PBEsol predicts that gamma-Ge3N4 [Fd-3m, no. 227] (remark: doubtful) has a hole mass (harmonic mean over directions) of 0.931 m_e.
r²SCAN predicts that MnIr3Al2 [P-3m1, no. 164] (pressure: 10 GPa) has a net moment of 0.70 μB/atom.